DFT results

initially bare Si(100), with buckled dimers (p(2×2)), after adsorbing 13.5 F per nm² (1.18 nm² cell) was studied in r2SCAN+rVV10 (remark: a rebuilt layer, which a real surface needn't reach; from a provisional projection), where its mean F-Si ICOHP for added F bonded to 1 Si equals -8.62 eV and its average F–Si ICOBI of added F atoms coordinated to 1 Si equals 0.68. 4H-SiC(000-1), with one H on each top C atom, after replacing 9.2 H per nm² by F (0.98 nm² cell) was studied in r2SCAN+rVV10 (remark: a rebuilt layer, which a real surface needn't reach; from a provisional projection; on the hexagonally stacked one of this polytype's two terraces; this coverage is unstable against its neighbours, or a lower structure was missed), where its mean F-Si ICOHP for added F bonded to 1 Si equals -8.98 eV and its average F–Si ICOBI of added F atoms coordinated to 1 Si equals 0.68. Within r2SCAN+rVV10, a reconstructed, initially bare β-Si$_{3}$N$_{4}$(0001) surface with 6.0 HF/nm² adsorbed (1.50 nm^2 surface supercell) (remark: a rebuilt layer, which a real surface needn't reach; from a provisional projection) is found to have a mean F-Si ICOHP for added F bonded to 1 Si of -8.79 eV and an average F–Si ICOBI of added F atoms coordinated to 1 Si of 0.65.